- CGeSi2 [P-4m2]: r2SCAN meta-GGA near-Fermi-level density of states (DOS, window half-width ≈ 0.4 eV) 0.152 states/eV per atom
- hcp Mg, Ag at a substitutional site, 6.25% Ag: r2SCAN meta-GGA near-Fermi-level density of states (DOS, window half-width ≈ 0.4 eV) 0.350 states/eV per atom
- C2SiW [R3m]: revPBE near-Fermi-level density of states (DOS, window half-width ≈ 0.4 eV) 0.401 states/eV per atom
- CoNiSi4 (cobalt nickel silicide) [P4/mmm], neutral Si-on-Ni antisite defect, 24-atom cell: DFT (PBEsol) near-Fermi-level density of states (DOS, window half-width ≈ 0.4 eV) 0.246 states/eV per atom